Computed values

At the HSE06 ΔSCF on r²SCAN+rVV10 geometries level, an N atom (in C6H16HfN2; bonded to 2 C and Hf, and to Si of the surface) of reacted Hf(NEtMe)4 (split into C6H16HfN2 (on O and Si) and 2 × C3H8N (on Si)) on dried amorphous SiO2, with strained, exposed Si and 1.4 free OH per nm² (coverage 0.69 per nm²) (remark: its lab check passed, but had no case like this; one small patch, and a learned potential made the glass; the surface is metastable, as it has a lower form; other products may be lower) shows a core-level N 1s binding energy (from the vacuum level of the adsorbate-free surface, calibrated to one measured line) of 404.64 eV.

At the r²SCAN ΔSCF on r²SCAN+rVV10 geometries level, an N atom (bonded to N and O, and to Ta of the surface) of intact adsorbed N2O on structurally distorted (100)-oriented cubic TaN with a bare surface (surface coverage 0.65 nm⁻²) (remark: its lab check passed, but had no case like this; the thin slab distorts; the surface is metastable, as it has a lower form; the slab is probably too thin, so it may be 0.4 eV off; at best metastable, as a reacted form is lower) shows a core-level N 1s binding energy (from the Fermi level, calibrated to one measured line) of 399.45 eV, a core-level N 1s binding-energy shift (relative to the substrate's own line) of 1.02 eV, an initial-state part of the N 1s shift (relative to the substrate's own line) of 0.97 eV and a final-state (screening) part of the N 1s shift (relative to the substrate's own line) of 0.05 eV.

At the RPBE ΔSCF on r²SCAN+rVV10 geometries level, an N atom (in NH2; bonded to 2 H, and to 2 Ir of the surface; one of 2 alike) of the adsorbed product of the step N2H4 → NH2* + NH2* (N2H4 dissociates at its N-N bond) on adsorbate-free Ir(111) (surface coverage 0.98 nm⁻²) (remark: the product may have lower forms) shows a core-level N 1s binding energy (from the Fermi level, calibrated to one measured line) of 398.67 eV.

According to PBEsol ΔSCF on r²SCAN+rVV10 geometries, an N atom (bonded to 2 C and Ta, and to Ru of the surface; one of 3 alike) of intact adsorbed Ta(NMe2)5 on bare Ru(0001) (coverage 0.99 per nm²) (remark: its lab check passed, but had no case like this; at best metastable, as a reacted form is lower) has a core-level N 1s binding energy (from the Fermi level, calibrated to one measured line) of 398.53 eV.

At the r²SCAN ΔSCF on r²SCAN+rVV10 geometries level, an N atom (in C6H6N; bonded to H and C, and to Hf of the surface; accepting an H bond from O) of the adsorbed product of the step OH* + aniline → NHPh* + H2O on hydroxylated m-HfO2(-111) with terminal and bridging OH coverages of 2.3 and 2.3 nm⁻² (surface coverage 0.76 nm⁻²) (remark: its lab check passed, but had no case like this; the product may have lower forms) shows a core-level N 1s binding energy (from the vacuum level of the adsorbate-free surface, calibrated to one measured line) of 402.50 eV.

According to r²SCAN ΔSCF, an N atom (bonded to 5 Ti at 2.12 to 2.27 Å and 1 Zr at 2.27 Å; in the electrode's outer plane) in a stack of ZrO2 (monoclinic, (010) orientation) between TiN(001) electrode layers (remark: atoms' shifts narrowly missed their lab check; one small model of the interface; the stack has a lower, rebuilt form; the stack's own moments are left out) has a core-level N 1s binding energy (from the Fermi level, calibrated to one measured line) of 397.00 eV and a core-level N 1s binding-energy shift (relative to the mean line inside the electrode) of -0.03 eV.

At the r²SCAN ΔSCF on r²SCAN+rVV10 geometries level, an N atom (bonded to 2 C and Si, and to Ti of the surface) of intact adsorbed SiMe3(NMe2) on clean TiN(100) (surface coverage 0.86 nm⁻²) (remark: its lab check passed, but had no case like this; the hole is probably overscreened in this small cell) shows a core-level N 1s binding energy (from the Fermi level, calibrated to one measured line) of 400.62 eV, a core-level N 1s binding-energy shift (relative to the substrate's own line) of 3.40 eV and a final-state (screening) part of the N 1s shift (relative to the substrate's own line) of 1.74 eV.

At the PBEsol ΔSCF on r²SCAN+rVV10 geometries level, a surface N atom (bonded to Si, and to Mo of the adsorbate; accepting an H bond from N; level with the adsorbate-free surface's top heavy atom) beside the adsorbed product of the step N-MoF5* + N2H4 → N-MoF4(NHNH2)* + HF (earlier: MoF6 binds at N-H and loses F as HF) on (0001) surface of β-Si3N4 with NH2 and NH coverages of 6.0 and 6.0 nm⁻² (surface coverage 0.67 nm⁻²) (remark: its lab check passed, but had no case like this; the product may have lower forms) shows a core-level N 1s binding energy (from the vacuum level of the adsorbate-free surface, calibrated to one measured line) of 400.82 eV and a core-level N 1s binding-energy shift (relative to the substrate's own line) of 0.27 eV.

At the PBEsol ΔSCF on r²SCAN+rVV10 geometries level, a surface N atom (bonded to 3 Al, and to In of the adsorbate; level with the adsorbate-free surface's top heavy atom; one of 2 alike) beside reacted InMe3 (split into CH3In (on N) and 2 × CH3 (on Al)) on clean AlN(10-10) (surface coverage 1.08 nm⁻²) (remark: its lab check passed, but had no case like this; other products may be lower) shows a core-level N 1s binding energy (from the vacuum level of the adsorbate-free surface, calibrated to one measured line) of 401.15 eV and a core-level N 1s binding-energy shift (relative to the substrate's own line) of -0.20 eV.

At the LAK ΔSCF on r²SCAN geometries level, an N atom (bonded to 6 Ti at 2.08 to 2.17 Å; 3.0 Å from the defect's centre; 2.1 Å into the electrode from the electrode's outer plane) at an N vacancy (4.2 Å into the electrode from the electrode's outer plane) in a stack of m-phase HfO2(010) film between TiN(001) contacts with 3.7 added oxygen atoms per square nanometer (remark: atoms' shifts narrowly missed their lab check; one small model of the interface) shows a core-level N 1s binding energy (from the Fermi level, calibrated to one measured line) of 397.14 eV and a core-level N 1s binding-energy shift (relative to the mean line inside the electrode without the defect) of 0.04 eV.

At the r²SCAN ΔSCF on r²SCAN+rVV10 geometries level, an N atom (in C6H18HfN3; bonded to 2 C and Hf, and to Ga of the surface) of the adsorbed product of the step Hf(NMe2)4 → Hf(NMe2)3* + NMe2* on clean GaAs(110) (surface coverage 0.74 nm⁻²) (remark: its lab check passed, but had no case like this; the product may have lower forms) shows a core-level N 1s binding energy (from the vacuum level of the adsorbate-free surface, calibrated to one measured line) of 403.88 eV.

At the RPBE ΔSCF on r²SCAN+rVV10 geometries level, an N atom (in C2H6N; bonded to 2 C, and to 2 Cu of the surface) of the adsorbed product of the step Ti(NMe2)4 → Ti(NMe2)3* + NMe2* on bare Cu(111) (coverage 1.14 per nm²) (remark: its lab check passed, but had no case like this; the product may have lower forms) shows a core-level N 1s binding energy (from the Fermi level, calibrated to one measured line) of 397.80 eV.